Simulation summary

amorphous InGaZnO4, O atom (bonded to 1 In, 1 Ga and 1 Zn; 3.55 Å from the defect) at interstitial H (charge -1; as a hydroxyl; nearest metals Ga at 2.4 Å, Ga at 2.4 Å, Zn at 2.6 Å, Zn at 3.1 Å and Zn at 3.1 Å) by LAK on r2SCAN geometries (remark: such values missed their lab check; a learned potential made the glass; metals trap two of the electrons, and in HSE06 such forms are almost never as stable as charge +1; includes a lasting rearrangement of the glass; the sign means little, as η is near 1) → quadrupole coupling C_Q of ¹⁷O -2.72 MHz